Simulation summary

When ordered SnS0.5Se0.5 (R-3m) is calculated with DFT (PBE), the density is 5.482 g/cm³, the mean distance to the nearest neighbour is 2.957 Å, the lattice constant a is 4.211 Å, the lattice constant c is 20.61 Å and the mean distance from the Sn site to its 6 nearest neighbours is 2.978 Å. We ran DFT (PBEsol) on HfNb2N3 (hafnium niobium nitride) (Immm) and found that its density is 10.38 g/cm³, its mean distance to the nearest neighbour is 2.180 Å, its lattice constant a is 3.109 Å, its lattice constant b is 4.389 Å, its lattice constant c is 9.530 Å and its mean distance from the Nb site to its 6 nearest neighbours is 2.236 Å.